## B1 MgO, N_O–V_Mg pair, q = -2, S = 1/2, near-C4v symmetry
PBEsol on HSE06 geometries results
integrated spin density summed over all Mg sites: 0.05 electrons
integrated spin density summed over all N sites: 0.79 electrons
integrated spin density summed over all O sites: 0.16 electrons

## low quartz (SiO2), Mg_Si–N_O pair, q = +2, S = 1/2, approximately C1 symmetry
r2SCAN on HSE06 geometries results
integrated spin density summed over all Mg sites: 0.01 electrons
integrated spin density summed over all N sites: 0.76 electrons
integrated spin density summed over all O sites: 0.20 electrons
integrated spin density summed over all Si sites: 0.03 electrons